Computed values

Task: estimate the PBE result for S(P) in cubic InP (space group #216) (1-in-16 replacement).
Answer: substitution energy 0.19 eV

Q: What does MACE-MPA-0 (machine-learned potential) give for Au(Cd) in CdZnS2 (space group #115) (-1.5% biaxial strain in the (001) plane, 1/8 doping)?
A: The substitution energy is 1.66 eV.

Task: estimate the PBE result for Cu(Mg) in MgSnSSe (space group #160) (1-in-7 replacement) (remark: doubtful: it includes the strain energy of another functional's geometry).
Answer: substitution energy 2.60 eV

Task: estimate the r2SCAN result for Ag substituting for Ir in Al2Ir (space group P4/mmm) (1 in 8).
Answer: substitution energy 3.20 eV

Task: estimate the SevenNet-l3i5 (machine-learned potential) result for N(O) in MgO (space group #225) (1-in-16 replacement).
Answer: substitution energy 5.51 eV

Task: estimate the PBEsol result for Hf(Nb) (14-fold site) in TiNb2Mo4 (space group #8) (1-in-8 replacement).
Answer: substitution energy 0.34 eV

Task: estimate the PBE result for Lu(Zr) in TiZrS3Se (space group #156) (1-in-4 replacement) (remark: doubtful: it includes the strain energy of another functional's geometry).
Answer: substitution energy 0.34 eV

Task: estimate the MACE-MPA-0 (machine-learned potential) result for Ga substituting for Sb in half-Heusler NbCoSb (space group F-43m) (1 in 8).
Answer: substitution energy -0.32 eV

Q: What does r2SCAN give for Ta(Nb) in Nb2MoN3 (space group #187) (1-in-8 replacement) (remark: doubtful: it includes the strain energy of another functional's geometry)?
A: The substitution energy is 0.10 eV.

Q: What does PBEsol give for Ni(Cu) in L12-ordered Au3Cu (1-in-8 replacement)?
A: The substitution energy is 0.42 eV.

Task: estimate the r²SCAN+D3(BJ) result for Br(Se) in WMo3S6Se2 (space group #25) (1-in-4 replacement).
Answer: substitution energy 1.11 eV

Q: What does PBE give for Y(Ca) in CaMgSi (space group #62) (1-in-8 replacement) (remark: doubtful: it includes the strain energy of another functional's geometry)?
A: The substitution energy is -0.22 eV.

Q: What does LDA give for Zn(In) in TlSe-type TlInSe2 (1-in-8 replacement)?
A: The substitution energy is 0.46 eV.

Task: estimate the r2SCAN result for Al(Si) (next to 1 Ge and 3 Sn) in Si2GeSn (space group #160) (1-in-14 replacement).
Answer: substitution energy 0.47 eV

Q: What does r2SCAN give for O substituting for N in AlN (space group F-43m) (1 in 27)?
A: The substitution energy is -0.50 eV.

Q: What does PET-OMat-S (machine-learned potential) give for Zn(Ga) in ScGaAl2N4 (space group #6) (1-in-4 replacement)?
A: The substitution energy is 1.89 eV.

Task: estimate the RPBE result for I(Br) (site 1 of 2) in Li2BrCl (space group #74) (1-in-8 replacement) (remark: doubtful: it includes the strain energy of another functional's geometry).
Answer: substitution energy 0.88 eV

Task: estimate the r²SCAN+rVV10 result for In(W) in WMoSe3Te (space group #156) (1-in-4 replacement) (remark: doubtful: it includes the strain energy of another functional's geometry).
Answer: substitution energy 3.50 eV

Task: estimate the SevenNet-0 (machine-learned potential) result for Cu(Zn) (site 4 of 4) in Zn3S2Se (space group #146) (1-in-12 replacement).
Answer: substitution energy 1.20 eV

Task: estimate the r2SCAN result for Bi(Ti) (site 1 of 2) in HfWTi2O8 (space group #25) (1-in-4 replacement) (remark: doubtful: it includes the strain energy of another functional's geometry).
Answer: substitution energy 5.50 eV

Task: estimate the r²SCAN+rVV10 result for Ga(W) (site 2 of 2) in NbW2MoSe8 (space group #25) (1-in-4 replacement) (remark: doubtful: it includes the strain energy of another functional's geometry).
Answer: substitution energy 2.86 eV

Task: estimate the PET-OMat-S+D3(BJ) (machine-learned potential) result for Mg(Li) in half-Heusler LiZnP (1-in-16 replacement).
Answer: substitution energy 0.91 eV

Task: estimate the LDA result for P(Se) in wurtzite ZnSe (+2% biaxial strain in the (0001) plane, 1/18 doping) (remark: doubtful: it includes the strain energy of another functional's geometry).
Answer: substitution energy 2.03 eV

Task: estimate the PBEsol result for Cr(Mn) (next to 4 Fe and 4 Mn) in Mn3Fe3Co2 (space group #115) (1-in-12 replacement) (remark: doubtful).
Answer: substitution energy -0.21 eV

Q: What does PBE give for Lu(Ca) in Ca3NbO4 (space group #221) (1-in-12 replacement) (remark: doubtful: it includes the strain energy of another functional's geometry)?
A: The substitution energy is -0.56 eV.

Q: What does PBE give for Sb(S) (next to 3 Cr) in WCrS2Se2 (space group #156) (-2% biaxial strain in the (0001) plane, 1/8 doping) (remark: doubtful: it includes the strain energy of another functional's geometry)?
A: The substitution energy is 1.85 eV.

Task: estimate the PET-OMAD-S (machine-learned potential) result for In(Al) in B2 NiAl (1-in-16 replacement).
Answer: substitution energy 1.43 eV

Task: estimate the PBEsol result for O(N) (site 1 of 3) in ZrTi4N5 (space group #166) (1-in-20 replacement).
Answer: substitution energy -1.58 eV

Task: estimate the r2SCAN result for Cl(S) (site 2 of 2) in Cd3SSeTe (space group #156) (1-in-6 replacement).
Answer: substitution energy 0.58 eV

Q: What does r²SCAN+rVV10 give for Hf(Ti) in ThTi2O6 (space group #15) (1-in-8 replacement) (remark: doubtful: it includes the strain energy of another functional's geometry)?
A: The substitution energy is -0.72 eV.

Task: estimate the SevenNet-0+D3(BJ) (machine-learned potential) result for O(N) (next to 3 Al and 3 Sc) in Sc2AlN3 (space group #164) (1-in-12 replacement).
Answer: substitution energy -3.01 eV

Q: What does r²SCAN+rVV10 give for Ni substituting for Ru in TaRuCoAl (space group P4mm) (1 in 8)?
A: The substitution energy is 0.88 eV.